At the r2SCAN level, GeSi3C4 (P-4m2) (+1.5% uniaxial strain along [001]) shows a lattice constant a of 3.107 Å, a lattice constant c of 8.944 Å, a density of 3.940 g/cm³, a mean distance to the nearest neighbour of 1.904 Å, a shortest distance from Ge to its first shell of neighbours of 1.963 Å and a longest distance from Ge to its first shell of neighbours of 1.963 Å.
At the r2SCAN level, cubic NiCuTe (F-43m) (pressurized to 5 GPa) shows a density of states within about 0.2 eV of the Fermi level of 0.476 states/eV per atom and a mean Fermi velocity of 6.489 10⁵ m/s.
At the SevenNet-0 (machine-learned potential) level, tetragonal CoIn2 (P4/mmm) (remark: without LO-TO splitting) shows a highest zone-center phonon of 206 cm-1.
At the SG4 level, cubic Y3AlO (Pm-3m) (remark: without LO-TO splitting) shows a highest zone-center phonon of 428 cm-1.